Simulation summary

r2SCAN+SOC gives Au5 Hf1 [C2/m] (remark: doubtful: it includes the strain energy of another functional's geometry) a formation energy of -0.31 eV atom⁻¹.

r²SCAN predicts that the As2 In1 Sr2(100) surface [Cmc2_1] (4.3 Å thick film) (remark: doubtful: it includes the strain energy of another functional's geometry) has a specific surface energy of 0.53 J/m².

PET-MAD-S 1.6 (machine-learned potential) gives Mg1 Pt1 Sc1 [Pnma] an incompressibility of 85 GPa.

MACE-MPA-0 (machine-learned potential) predicts that the In3 Mg1 Sr1(100) surface [I-4m2] (7.0 Å thick film) has a specific surface energy of 0.58 J/m².

r2SCAN+D3(BJ) predicts that P substituting for S in HfTiS2Se2 [C2/m] (1 in 12) has a unit cell dimension a of 13.34 Å, a lattice parameter b of 3.587 Å, a lattice constant c of 6.216 Å, a doped-site bond distance d_avg, averaged over the 3 nearest neighbours of 2.491 Å and a per-atom volume change ΔV/V0 of -1.110 %.

HSE06 predicts that Sn substituting for In (site 1 of 7) in In7As2Sb5 [P1] (1 in 14) has a theoretical ε(lowest unoccupied) − ε(highest occupied) of 0.000 eV.

HSE06 predicts that the (11-20) surface of SrNiH6 [R-3m] (4.7 Å film) has a theoretical Eg^dir of 4.473 eV.

HSE06 gives Ca_Sr (q = 0) in Ca1 In2 Pd4 Sr1 [P-6m2] (supercell of 32 atoms) an average DOS within approximately ±0.4 eV of the Fermi level of 0.397 states/eV per atom.

HSE06 gives Fe_P (q = 0) in Fe5 Ga1 P1 [P4/mmm] (supercell of 28 atoms) an average DOS within approximately ±0.4 eV of the Fermi level of 0.364 states/eV per atom, a spin polarisation of the electronic states near the Fermi level of -18.70 %, a net spin magnetic moment per cell of 54.06 μ_B and a largest on-site spin moment of 2.815 μ_B.

MS-PBEl gives CaPbBi2As2O12 [C2] an average electron effective mass of 0.68 m_0.

PBEsol predicts that Y_Ca in tetragonal CaCl2 (site fraction 1/8) has a substitution energy E_sub of 1.96 eV.

PBEsol gives Hg_Al in Al2 Au1 Zr1 [P4/mmm] (site fraction 1/16) an average DOS within approximately ±0.4 eV of the Fermi level of 0.412 states/eV per atom.